Simulation summary

formula  space group  functional  result  experimental value
B1 C1 Ni1 Y1  P4/nmm, no. 129  r2SCAN  density 5.88 g/cm³; energy above competing phases -23 meV/atom; cohesive energy 6.25 eV/atom; states at Fermi level 0.17 per eV per atom  -
Gd2NiO4  I4/mmm  r²SCAN+U+rVV10  density 8.53 g/cm³; energy above competing phases 125 meV/atom  -
Dy1 Mn2 Si2  I4/mmm, no. 139  r2SCAN  density 6.94 g/cm³; energy above competing phases -55 meV/atom; states at Fermi level 0.38 per eV per atom  -
Ta2Ga  P42/mnm  r2SCAN  density 14.29 g/cm³; energy above competing phases 32 meV/atom; cohesive energy 6.53 eV/atom; states at Fermi level 0.47 per eV per atom  -
Ce1 Hf7 O16  P-1, no. 2  r2SCAN  density 9.55 g/cm³; energy above competing phases 33 meV/atom; cohesive energy 7.67 eV/atom  -
hcp iron  -  r2SCAN  density 7.62 g/cm³; energy above competing phases 168 meV/atom; cohesive energy 4.50 eV/atom; states at Fermi level 1.04 per eV per atom  density 8.28 g/cm³ (ϵ (hcp), 300 K, high-pressure phase, extrapolated to zero pressure); Fe (Im-3m): cohesive energy 418 kJ/mol, or 4.33 eV per atom (atomisation enthalpy)
Mo7 Nb3  C2/m, no. 12  r²SCAN+rVV10  density 9.78 g/cm³; energy above competing phases 6 meV/atom; cohesive energy 6.33 eV/atom; states at Fermi level 0.47 per eV per atom  -
Al4 La3 Pt4  Immm, no. 71  r2SCAN  density 9.60 g/cm³; energy above competing phases -23 meV/atom; cohesive energy 5.63 eV/atom; states at Fermi level 0.43 per eV per atom  -
Sr3Ga2P4  C2/c  r2SCAN  density 3.89 g/cm³; energy above competing phases -13 meV/atom; cohesive energy 3.79 eV/atom  density 3.931 g/cm³ (monoclinic, single crystal, 200 K, X-ray density)
NASICON NZP  -  r2SCAN  density 3.17 g/cm³; energy above competing phases -41 meV/atom; cohesive energy 6.10 eV/atom  density 3.21 g/cm³ (single crystal, directly measured density)
K2 O7 Se2  C2/c, no. 15  r2SCAN  density 3.20 g/cm³; energy above competing phases -32 meV/atom; cohesive energy 3.63 eV/atom  -
Ag4 K2 S3  C2/m, no. 12  r²SCAN+rVV10  density 5.01 g/cm³; energy above competing phases -16 meV/atom; cohesive energy 3.24 eV/atom  -
Hg1 Rb2 Se2  Ibam, no. 72  r²SCAN+rVV10  density 5.05 g/cm³; energy above competing phases 8 meV/atom; cohesive energy 2.56 eV/atom  -
Ga10Ge2O19  Cmc21  r2SCAN  density 5.03 g/cm³; energy above competing phases 60 meV/atom; cohesive energy 4.88 eV/atom  -
B1 Na1 Pt3  P6/mmm, no. 191  PBEsol  density 14.09 g/cm³; energy above competing phases -67 meV/atom; states at Fermi level 0.29 per eV per atom  -
Co5 Ta3  R-3m, no. 166  r2SCAN  density 13.13 g/cm³; energy above competing phases 65 meV/atom; cohesive energy 6.03 eV/atom; states at Fermi level 0.74 per eV per atom  -